Relaxed structures from a DFT study of the aqueous cleavage of the Si-O bond of Si(OH)2F-OSiH3 (a cluster model of SiO2) by water (helped by H3PO4); 3 further explicit waters

They can include metastable forms and fragments. Learned potentials proposed many of the starting structures.

An intermediate (1 F, 16 H, 11 O, 1 P and 2 Si atoms, singlet), relaxed in B3LYP-D4 in a continuum of water:
31
pbc="F F F"
O 3.523 -0.829 -0.036
Si 2.015 -1.198 -0.644
O 1.229 -2.648 -0.307
F 2.684 -1.914 -2.045
O 1.27 -0.418 0.776
Si 1.921 0.675 1.836
O 1.179 -0.089 -1.632
O -1.054 0.886 -1.078
P -2.007 -0.065 -0.297
O -2.567 -1.185 -1.197
O -3.227 0.73 0.178
O -1.23 -0.676 0.898
O -1.014 -3.056 -1.828
O -2.833 2.778 1.518
O -0.644 3.47 0.13
H 4.265 -1.087 -0.601
H 0.824 -2.679 0.572
H 2.567 1.804 1.126
H 0.783 1.199 2.632
H 2.893 0.04 2.756
H 0.2 3.542 0.601
H 1.296 -0.233 -2.584
H -1.988 3.132 1.124
H -1.919 -1.977 -1.45
H -3.063 1.599 0.784
H -0.18 -2.976 -1.298
H -1.386 -3.923 -1.602
H -0.191 -0.575 0.886
H -2.628 2.565 2.443
H -0.11 0.502 -1.331
H -0.61 2.607 -0.33

The reactants' complex (1 F, 16 H, 11 O, 1 P and 2 Si atoms, singlet), relaxed in B3LYP-D4 in a continuum of water:
31
pbc="F F F"
O -1.55 0.939 -0.607
Si -1.633 -0.534 -1.283
O -1.078 -1.727 -0.335
F -3.207 -0.745 -1.542
O -0.895 -0.616 -2.708
Si 0.067 -1.388 -3.805
O -1.309 -1.444 2.28
O 2.458 2.047 2.268
P 1.122 1.37 1.756
O 0.798 1.71 0.335
O 1.363 -0.143 2.011
O 0.036 1.855 2.773
O 1.72 -1.617 0.024
O -2.367 1.156 2.049
O 2.218 0.441 -1.671
H -0.395 -1.158 2.46
H -1.222 -1.664 0.661
H -0.798 -2.165 -4.724
H 0.999 -2.302 -3.106
H 0.815 -0.366 -4.568
H 1.771 1.017 -1.008
H -1.829 -0.616 2.359
H 2.49 3.016 2.18
H -0.657 1.266 -0.298
H 1.548 -0.763 1.168
H 1.998 -0.976 -0.681
H 0.791 -1.84 -0.202
H -0.924 1.629 2.528
H -3.138 1.68 2.317
H 3.135 0.751 -1.698
H -2.326 1.187 1.067
